DFT results

Formula & System & Theory & Remark & Core-level Hf 4f7/2 binding energy (from the vacuum level of the adsorbate-free surface, calibrated to one measured line) [eV] \\
\hline
hydroxylated ($\bar{1}$11) surface of monoclinic HfO$_{2}$ with 2.3 terminal and 2.3 bridging OH groups per nm² & surface Hf atom (bonded to 6 O, and to O of the adsorbate; 1.6 Å below the adsorbate-free surface's top heavy atom) beside intact adsorbed RuCpEt(CO)2, areal coverage of 0.76 per square nanometer & HSE06 ΔSCF on r2SCAN+rVV10 geometries & its lab check passed, but had no case like this; its calibration, in a metal, may not carry over; less sure for a transition metal in a compound & 21.65 \\